Computed values

Task: estimate the HSE06 result for amorphous (MgO)0.5(SiO2)0.36(SrO)0.14 (remark: a learned potential made the glass).
Answer: calculated band gap including tail states 5.39 eV

Q: What does HSE06 give for amorphous La54Al26Si20 oxide (remark: a learned potential made the glass)?
A: The calculated band gap including tail states is 5.34 eV.

Task: estimate the HSE06 result for amorphous (Al2O3)0.323(Ta2O5)0.29(SiO2)0.387 (remark: a learned potential made the glass).
Answer: calculated band gap including tail states 4.88 eV

Task: estimate the r2SCAN result for amorphous Si81Sc19 oxynitride with 9% N (remark: a learned potential made the glass).
Answer: calculated band gap including tail states 3.76 eV

Q: What does HSE06 give for amorphous Al56Si44 oxide (remark: a learned potential made the glass)?
A: The calculated band gap including tail states is 5.69 eV.

Q: What does r2SCAN give for amorphous (SiO2)0.639(Al2O3)0.19(Y2O3)0.17 (remark: a learned potential made the glass)?
A: The calculated band gap including tail states is 4.68 eV.

Task: estimate the r2SCAN result for amorphous (SiO2)0.493(Sc2O3)0.192(Al2O3)0.178(TiO2)0.137 (remark: a learned potential made the glass).
Answer: calculated band gap including tail states 3.43 eV

Q: What does HSE06 give for amorphous (Al2O3)0.351(SiO2)0.649 (remark: a learned potential made the glass)?
A: The calculated band gap including tail states is 5.63 eV.